First-principles data

Task: estimate the r²SCAN result for BaAg6In12 [R-3m].
Answer: 5p orbital population per In atom (occupied states) 2.1 and DOS-weighted average of E − EF over occupied In 5p states -3.28 eV

Q: What does r²SCAN give for EuGaN [P4/nmm]?
A: The minimum Ga–N interatomic distance is 1.91 Å and the minimum Eu–N interatomic distance is 2.45 Å.

Q: What does r²SCAN give for CaMo2O7 [P21]?
A: The ⟨V_Bader⟩(Ca) is 12.1 Å3, the ⟨V_Bader⟩(Mo) is 11.7 Å3 and the ⟨V_Bader⟩(O) is 19.2 Å3.

Q: What does r²SCAN give for TaW3 [Cmcm]?
A: The L* (CIELAB colour) is 78, the CIELAB red-green coordinate a* is 3, the CIELAB b* is 2 and the C* (CIELAB color) is 4.